## CsYHgSe₃ [Cmcm, #63]
r²SCAN results
Debye velocity vD: 1.80 km s⁻¹
maximum sound velocity over all directions: 3.66 km s⁻¹
minimum sound velocity over all directions: 1.27 km s⁻¹
acoustic impedance Z (polycrystal): 16.3 MRayl
κ_min (Cahill, 300 K): 0.33 W/mK

## MoSi2-type OsAl₂
r²SCAN results
Debye velocity vD: 4.39 km s⁻¹
maximum sound velocity over all directions: 6.89 km s⁻¹
minimum sound velocity over all directions: 3.40 km s⁻¹
acoustic impedance Z (polycrystal): 63.8 MRayl
κ_min (Cahill, 300 K): 1.17 W/mK

## Sc₃GaS₆ [R3, #146]
r²SCAN results
Debye velocity vD: 3.49 km s⁻¹
maximum sound velocity over all directions: 6.67 km s⁻¹
minimum sound velocity over all directions: 2.61 km s⁻¹
acoustic impedance Z (polycrystal): 20.4 MRayl
κ_min (Cahill, 300 K): 0.82 W/mK

## Zn₄SeS₃ [R3m, #160]
r²SCAN results
Debye velocity vD: 3.06 km s⁻¹
maximum sound velocity over all directions: 5.58 km s⁻¹
minimum sound velocity over all directions: 2.16 km s⁻¹
acoustic impedance Z (polycrystal): 23.2 MRayl
κ_min (Cahill, 300 K): 0.73 W/mK